At the r2SCAN ΔSCF on r2SCAN+rVV10 geometries level, an N atom (bonded to H and 2 C, and to Hf of the surface) of intact adsorbed HNMe2 on clean m-HfO₂(001) (surface coverage 0.95 nm⁻²) (remark: not checked against measurements; the surface is metastable, as it has a lower form) shows a N 1s core-electron binding-energy shift relative to N with H and 2 C neighbours in gas-phase HNMe2 of 1.00 eV, an initial-state part of the N 1s shift (relative to N bonded to H and 2 C in gaseous HNMe2) of 2.64 eV and a final-state (screening) part of the N 1s shift (relative to N bonded to H and 2 C in gaseous HNMe2) of -1.64 eV.
According to HISS, an O vacancy with added NH near the interface of amorphous Al2O3 on amorphous SiO2 (1.2 Å into the amorphous Al2O3 from interface 1) (remark: one site in one model; not checked against measurements) has a binding energy with respect to a gas-phase NH radical, positive when bound, with charge q = 0 before and after of 6.93 eV and a binding energy with respect to the gas-phase NH radical (positive when bound) for EF at the conduction band edge of amorphous Al₂O₃ of 6.93 eV.
According to PBEsol ΔSCF on r2SCAN+rVV10 geometries, a surface Pt atom (bonded to 9 Pt, and to N and Ti of the adsorbate; 0.2 Å above the adsorbate-free surface's top heavy atom; one of 2 alike) beside the adsorbed product of the step Ti(NMe2)4 → Ti(NMe2)3* + NMe2* on clean Pt(111) (surface coverage 0.94 nm⁻²) (remark: its lab check passed, but had no case like this; the program warned about the relaxation's electronic state; the product may have lower forms) has a BE(Pt 4f7/2) relative to the Fermi edge with single-line experimental calibration of 71.36 eV and an EB(Pt 4f7/2) − EB(substrate Pt 4f7/2) of 0.30 eV.
According to r²SCAN, an O atom (bonded to 2 In and 1 Ga; 3.12 Å from the defect) at an O vacancy with one H 4.4 Å away (charge -1; as H on metal; the missing O was bonded to 3 In; the metals nearest to the vacant site are In at 1.5 Å, In at 2.2 Å, Ga at 2.5 Å, In at 2.7 Å and In at 3.5 Å) in amorphous 3:1:2 indium-gallium-zinc oxide (remark: not checked against measurements; a learned potential made the glass; it may ionize in a larger cell; metals trap two of the electrons, and in HSE06 such forms are almost never as stable as charge +1; includes a lasting rearrangement of the glass; without the cell's charged background, about 0.2 eV higher per unit of positive charge; with the core hole its sign may differ) has an initial-state O 1s core-level binding energy shift relative to the O average in the defect-free film of 0.48 eV and an initial-state contribution to the O 1s binding energy shift, referenced to the same atom with no defect present of 0.05 eV.
According to r²SCAN, an O atom (bonded to 2 Ga and 1 Zn; to 3 Ga and 1 Zn without the defect; 2.68 Å from the defect) at an O vacancy (charge 0; the missing O was bonded to 1 In, 1 Ga and 1 Zn; nearest metals In at 2.3 Å, Zn at 2.3 Å, Ga at 2.6 Å, Ga at 2.6 Å and Zn at 3.2 Å) in amorphous 1:4:1 indium-gallium-zinc oxide (remark: not checked against measurements; a learned potential made the glass; it may ionize in a larger cell; includes a lasting rearrangement of the glass; with the core hole its sign may differ) has an initial-state O 1s core-level binding energy shift relative to the O average in the defect-free film of -0.05 eV and an initial-state contribution to the O 1s binding energy shift, referenced to the same atom with no defect present of 0.11 eV.
At the GGA-PBEsol level, the band of the antisymmetric C-H stretch of CH2 bonded to C and N (mixed with the antisymmetric C-H stretch of CH3 bonded to N; one mode per cell) at the reacting site after the step (O)2Hf(NEtMe)2* + H2O → (O)2Hf(NEtMe)(OH)* + HNEtMe (earlier: Hf(NEtMe)4 binds at O-H and loses NEtMe as HNEtMe, then the grafted group loses NEtMe as HNEtMe to another O-H) on amorphous SiO2 with 4.1 OH per nm² (1.5 nm² cell) (remark: not checked against measurements; one small patch, and a learned potential made the glass; the product may have lower forms) shows an IR intensity per cell with the field normal to the surface of 0.4 km/mol.
At the ωB97M-V//ωB97X-D3(BJ) level, the reaction CpIn(g) + CH₃CH₂OH(g) → In(CH₃CH₂O)(g) + C5H6(g) (remark: this method missed its lab check on activation energies; the saddle lies below the separated products) shows a Δ‡H at 298 K (singlet PES, referenced to separated reactants) of 61.9 kJ mol⁻¹.
According to r2SCAN on r2SCAN+rVV10 geometries, a surface Si atom (bonded to 3 C, and to S of the adsorbate; 0.1 Å below the adsorbate-free surface's top heavy atom) beside intact adsorbed EtSH on clean 4H-SiC(11-20) surface (surface coverage 0.93 nm⁻²) (remark: at best metastable, as a reacted form is lower) has a Bader atomic charge q(Si) in the electronic ground state of 2.70 e and a final-state partial charge on Si from Bader analysis, including the charge of the core hole of 1.77 e.
At the HISS level, a trivalent silicon center (three Si-Si back bonds) plus added chlorine near the (001) Si/Al₂O₃ boundary (in the silicon layer, 0.6 Å away from interface 2 with Al₂O₃, bottom (001) face) (remark: one site in one model; the site was built around H, so may be tight; a lower structure may be missing; not checked against measurements) shows a Cl binding energy at fixed charge state q = 0 (free-atom reference, positive = bound) of 4.08 eV, a chlorine binding energy referenced to the free atom for a Fermi level at the silicon valence band edge (positive when bound) of 3.96 eV, a Cl detachment energy to a free atom (electron chemical potential at Si midgap, positive if bound) of 4.08 eV and a Cl detachment energy to a free atom (electron chemical potential at the Si conduction band bottom, positive if bound) of 3.78 eV.
According to PBEsol on r2SCAN geometries, vacancy-mediated migration of Au in RhAl in Pm-3m, cubic (substituting for Al, as a complex with a vacant Al site) (remark: not checked against measurements; activation energies built on it missed their lab check) has a migration barrier in all three dimensions of 2.70 eV and an energy of the highest solute–vacancy exchange transition state above the lowest-energy solute–vacancy pair of 2.70 eV.
According to r²SCAN, Mg on Sc's site next to interstitial H in cubic Sc2O3 in Ia-3 (charge 0, C1 symmetry, local vibrational mode: the 2nd highest of 3, a bend or wag of H across its bond to O) has a Δω_harm (H→D at the defect) of -328.6 cm-1 and a harmonic H/D frequency ratio with the defect's H replaced by D of 1.381.
According to r2SCAN+rVV10, BCl₃ on the bare GaP(110) surface (molecular adsorbate, areal density 0.80 nm⁻²) has a shortest Cl(adsorbate)-Ga(surface) bond length of 2.59 Å, a shortest B(adsorbate)-P(surface) bond length of 2.01 Å and a largest B-Cl bond length change, adsorbed minus free molecule of 0.172 Å.
At the binary-encounter-Bethe (BEB) theory on G0W0 levels//ωB97X-D3(BJ) level, gaseous SnH3(NEt2) (name: (diethylamido)trihydridotin) (remark: not checked against measurements) shows an electron kinetic energy at the ionisation cross-section peak (E_peak) of 68 eV.
According to rev-vdW-DF2, CH3 adsorbed on Rh(111) precovered with 3.0 PF3 per nm² (1.01 nm² cell) (remark: this method missed its lab check on clean surfaces) has an E_ads (negative if bound) of -2.12 eV and a ΔE_ads relative to the clean surface (positive = weaker adsorption) of 0.01 eV.
According to HSE06 on r2SCAN geometries, a Ga atom (bonded to 4 O; 3.61 Å from the defect) at interstitial H (charge -1; as H on metal; nearest metals Ga at 1.8 Å, In at 1.9 Å, Ga at 2.6 Å, In at 2.8 Å and Zn at 3.5 Å) in amorphous InGaZnO4 (cooled at 3 K/ps) (remark: such values missed their lab check; a learned potential made the glass; usually not the lowest form at this charge; includes a lasting rearrangement of the glass) has a ⁷¹Ga C_Q of -20.3 MHz.
At the rev-vdW-DF2 level, S on Te's site in free-standing monolayer 2H-WTe2 shows a most stable charge state for EF at midgap of 0.00 e.
According to HSE06-D3(BJ)//r2SCAN+rVV10, the etch step (*Si)2(*SiH)SiH + H(g) → (*Si)2SiH2 + *SiH• (H• breaking the Si-Si dimer bond; biaxially strained by +2%) on dimerized Si(100)-(2×1) with one terminal Si-H bond per dimer atom (simulation cell of 1.23 nm²) (remark: its k-points omit Γ, so the gap may be too wide) has a theoretical thin-slab bandgap (before the etch step, surface states included) of 2.08 eV, a highest occupied orbital energy of the initial slab on the absolute vacuum scale of -5.67 eV, a vacuum-aligned LUMO level of the starting slab of -3.59 eV and a theoretical gap between the highest occupied and lowest unoccupied levels of the thin slab with adsorbed products, including surface states of 1.70 eV.
At the HSE06 ΔSCF on r2SCAN+rVV10 geometries level, a Hf atom (in a molecule with no bond to the surface; bonded to 2 Cl and 10 C) of intact adsorbed HfCp2Cl2 on β-Si3N4(0001) with 6.0 NH2 and 6.0 NH per nm² (coverage 0.67 per nm²) (remark: its lab check passed, but had no case like this; its calibration, in a metal, may not carry over; less sure for a transition metal in a compound) shows a Hf 4f7/2 core-level binding energy (CLBE, from the surface's pre-adsorption vacuum level, aligned to one measured peak) of 20.93 eV.
At the binary-encounter-Bethe (BEB) theory on G0W0 levels//ωB97X-D3(BJ) level, gaseous TaF5(NCMe) (name: (acetonitrile)pentafluorotantalum) (remark: not checked against measurements) shows an electron-impact ionization rate constant (Maxwellian EEDF, Te = 2 eV) of 5.6e-17 m³/s, an electron-impact ionization rate constant (Maxwellian EEDF, Te = 3 eV) of 8.9e-16 m³/s, an electron-impact ionization rate constant (Maxwellian EEDF, Te = 5 eV) of 9.6e-15 m³/s and an electron-impact ionization rate constant (Maxwellian EEDF, Te = 10 eV) of 7.2e-14 m³/s.
According to DD-RSH-CAM, Br replacing O in rhombohedral YOF (remark: the carriers may be the host's own; a charge may not be stable; a further charge may be stable; this method missed its lab check) has a minimum stable charge state of -1 e.
According to r²SCAN, an O atom (bonded to 3 In and 1 Zn; 3.09 Å from the defect) at interstitial H (charge -1; as H on metal; nearest metals In at 1.9 Å, In at 2.0 Å, Zn at 2.9 Å, In at 3.1 Å and In at 3.1 Å) in amorphous In-Zn oxide (In:Zn = 2:1) (remark: not checked against measurements; a learned potential made the glass; usually not the lowest form at this charge; without the cell's charged background, about 0.2 eV higher per unit of positive charge; with the core hole its sign may differ) has an initial-state O 1s core-level binding energy shift relative to the O average in the defect-free film of 0.25 eV and an initial-state contribution to the O 1s binding energy shift, referenced to the same atom with no defect present of 0.27 eV.
At the HSE06 on r2SCAN geometries level, an O atom (bonded to 2 In and 2 Zn; 3.55 Å from the defect) at an O vacancy holding two H (charge 0; as two H on metals; the missing O was bonded to 1 In, 1 Ga and 2 Zn; nearest metals Ga at 1.6 Å, Zn at 1.9 Å, In at 2.5 Å, Zn at 2.7 Å and Zn at 3.4 Å) in amorphous 4:2:3 indium-gallium-zinc oxide (remark: such values missed their lab check; a learned potential made the glass) shows a ¹⁷O quadrupolar coupling constant C_Q of 2.13 MHz.
At the r2SCAN on HSE06 geometries level, N replacing O next to Si replacing Hf in HfZrO₄ in Pc, monoclinic (polar orthorhombic phase, Hf and Zr in alternate (001) planes, charge +2, spin 1/2, on the O site with 2 Hf and 2 Zr at a mean 2.19 Å, about C1 symmetry, nucleus: O with 1 N at 1.36 Å, 1 Zr at 2.15 Å and 1 Hf at 2.24 Å, 1.36 Å from the atom with the most spin) (remark: in a test radical the isotropic part was over 25% off the all-electron value) shows an a_iso(¹⁷O) of -34.5 MHz and an electron–nuclear dipolar coupling constant T for ¹⁷O (A∥ = A_iso + 2T) of -35.8 MHz.
At the DD-r2SCAN + one-dimensional multiphonon theory with HSE06 coupling level, Ge replacing Y in cubic Y₂O₃ in Ia-3, cubic (6-coordinate Y site, mean Y–O bond length 2.28 Å, spin-only moments 1 μB (charge 0) and 0 μB (charge -1)) (remark: one charge is never the lowest (negative U); one vibration describes it poorly; such values missed their lab check badly, and real capture can be far faster) shows an electron capture cross-section σn at 300 K via direct multiphonon emission, defect charge q = 0 before capture of 2.4e-19 cm².
According to ωB97M-V//ωB97X-D3(BJ), the gas-phase dissociative ionization e⁻ + Cr(CO)5(CNMe) → Cr(CO)5 + CNMe⁺ + 2 e⁻ (CNMe: methyl isocyanide) has a thermochemical onset at 0 K of 13.24 eV.
According to r²SCAN, vacancy-mediated migration of Pd in RuSi in Pm-3m, cubic (Ru-site species + V_Ru pair, chemical-potential range cut off by elemental precipitation or spontaneous vacancies, stability against other compounds not imposed) (remark: this method missed its lab check; may not be converged with the cell's size; an upper bound; diffusion in real samples may be far faster) has a Q with thermal equilibrium vacancies (Ru-rich limit) of 4.49 eV and a Q with thermal equilibrium vacancies (Si-rich limit) of 4.22 eV.
According to rev-vdW-DF2, an ordered monolayer of the carboxylic acid C12H24O3 (R-COOH → RCOO* + ½ H2, R = 11-hydroxyundecyl) on clean Al(111) (3.63 molecules/nm², 1 per cell) (remark: not checked against measurements) has a work function of the unfunctionalized surface of 4.27 eV.
At the r2SCAN on r2SCAN+rVV10 geometries level, an N atom (bonded to H and 2 C, and to Ir of the surface) of intact adsorbed HNEtMe on p(2×2)-O/Ir(111) (0.25 ML, fcc hollow) (surface coverage 0.98 nm⁻²) shows a Bader atomic charge q(N) in the electronic ground state of -1.07 e, a final-state partial charge on N from Bader analysis, including the charge of the core hole of -1.16 e and a change in adsorbate Bader electron population from the ground state to the core-hole state (overestimates electron transfer) of 0.43.
At the DD-RSH-CAM level, Sc replacing Sb in orthorhombic Sb₂Se₃ (Wyckoff 4c, CN = 5 (Se), d_avg = 2.84 Å) (remark: less sure for a partly filled d or f shell; a charge may not be stable) shows a trap level Et − Ev (2+/0) of 0.23 eV and a trap depth Ec − Et (2+/0) of 1.14 eV.
According to ωB97M-V/SMD//B3LYP-D4, HF₂⁻-driven scission of the Hf–O bond of Hf(OH)₃–OAl(OH)₂(H₂O), a cluster model of doped or mixed HfO₂, in aqueous solution (extra explicit waters: 3, etchant: 1 M, path: new group binds to the metal first) (remark: this method missed its lab check; includes the metal's uptake of water; the metal may hold too few waters; forms with a further bridge, which can be much lower, were left out) has a ΔG(separated reactants → reactant complex) at 25 °C of -81.1 kJ mol⁻¹, a relative Gibbs energy of TS1 (Hf-F formation, 25 °C, separated reactants taken as zero) of -43.9 kJ mol⁻¹, a free energy of the second transition state (formation of the Hf–F bond) relative to the isolated reactants at 25 °C of -80.8 kJ mol⁻¹ and a Gibbs free energy of TS3 (Hf-O bond cleavage) relative to the separated reactants at 25 °C of -100.5 kJ mol⁻¹.
According to r2SCAN+rVV10, wurtzite GaN with Mg on 12.5% of the cation sites and W on 4.17% of the cation sites (stress-free, one quasi-random Ga40Mg6W2N48 cell, uniform polarization reversal through the layered hexagonal structure) has a cell volume per cation at the saddle point of 22.45 Å³, a saddle-point c/a ratio of 1.389 and a theoretical electronic band gap (at the transition state) of 1.50 eV.
According to rev-vdW-DF2, atomic N adsorbed on bare IrO2(110) (coverage 0.83 per nm²) (remark: the thin slab distorts; at best metastable, as a reacted form is lower in r2SCAN+rVV10; a bond of the surface opens) has a shortest N(adsorbate)-Ir(surface) bond length of 1.89 Å.